Computed values

compound & system & theory & remark & result \\
\hline
gaseous SnO & name: tin monoxide & ωB97M-V//ωB97X-D3(BJ) & - & O(2p) character of the hole left by vertical ionisation 82 %; Sn(5p) character of the hole left by vertical ionisation 17 %; RMS radius of the orbital vacated by vertical ionization 1.1 Å \\
gaseous S(O)H2 & name: dihydridooxosulfur & ωB97M-V//ωB97X-D3(BJ) & - & O(2p) character of the hole left by vertical ionisation 67 %; S(3p) character of the hole left by vertical ionisation 16 %; H(1s) character of the hole left by vertical ionisation 8 %; S(3s) character of the hole left by vertical ionisation 6 %; proportion of the orbital losing an electron on vertical ionization that is not described by the free atoms' occupied shells 4 %; RMS radius of the orbital vacated by vertical ionization 1.4 Å \\
gaseous GeMe3(O2CH) & name: (formato)trimethylgermane & ωB97M-V//ωB97X-D3(BJ) & - & O(2p) character of the hole left by vertical ionisation 85 %; H(1s) character of the hole left by vertical ionisation 10 %; RMS radius of the orbital vacated by vertical ionization 1.4 Å \\
gaseous CrO2F2 & name: difluorodioxochromium & ωB97M-V//ωB97X-D3(BJ) & spin-contaminated & O(2p) character of the hole left by vertical ionisation 97 %; RMS radius of the orbital vacated by vertical ionization 1.5 Å \\
gaseous WO2Cl2 & name: dichlorodioxotungsten & ωB97M-V//ωB97X-D3(BJ) & - & O(2p) character of the hole left by vertical ionisation 96 %; RMS radius of the orbital vacated by vertical ionization 1.6 Å \\
gaseous SO2(OH) & name: hydroxodioxosulfur & ωB97M-V//ωB97X-D3(BJ) & - & O(2p) character of the hole left by vertical ionisation 57 %; S(3p) character of the hole left by vertical ionisation 19 %; S(3s) character of the hole left by vertical ionisation 16 %; proportion of the orbital losing an electron on vertical ionization that is not described by the free atoms' occupied shells 8 %; RMS radius of the orbital vacated by vertical ionization 1.5 Å \\
gaseous TiOF2 & name: difluorooxotitanium & ωB97M-V//ωB97X-D3(BJ) & - & O(2p) character of the hole left by vertical ionisation 77 %; F(2p) character of the hole left by vertical ionisation 11 %; Ti(3d) character of the hole left by vertical ionisation 10 %; RMS radius of the orbital vacated by vertical ionization 1.2 Å \\
gaseous MoO2HCl & name: chlorohydridodioxomolybdenum & ωB97M-V//ωB97X-D3(BJ) & - & O(2p) character of the hole left by vertical ionisation 97 %; RMS radius of the orbital vacated by vertical ionization 1.6 Å \\
gaseous SiH2(OH)2 & name: dihydroxysilane & ωB97M-V//ωB97X-D3(BJ) & - & O(2p) character of the hole left by vertical ionisation 46 %; H(1s) character of the hole left by vertical ionisation 40 %; Si(3p) character of the hole left by vertical ionisation 10 %; RMS radius of the orbital vacated by vertical ionization 1.7 Å \\
gaseous SnCl3(OEt) & name: trichloro(ethoxo)tin & ωB97M-V//ωB97X-D3(BJ) & - & O(2p) character of the hole left by vertical ionisation 70 %; C(2p) character of the hole left by vertical ionisation 13 %; H(1s) character of the hole left by vertical ionisation 9 %; Cl(3p) character of the hole left by vertical ionisation 4 %; RMS radius of the orbital vacated by vertical ionization 1.5 Å \\
gaseous Sr(O2CH)2 & name: bis(formato)strontium & ωB97M-V//ωB97X-D3(BJ) & - & O(2p) character of the hole left by vertical ionisation 78 %; H(1s) character of the hole left by vertical ionisation 15 %; RMS radius of the orbital vacated by vertical ionization 2.8 Å \\
gaseous B(OEt)3 & name: triethoxyborane (TEB) & ωB97M-V//ωB97X-D3(BJ) & - & O(2p) character of the hole left by vertical ionisation 73 %; C(2p) character of the hole left by vertical ionisation 17 %; H(1s) character of the hole left by vertical ionisation 7 %; RMS radius of the orbital vacated by vertical ionization 2.0 Å \\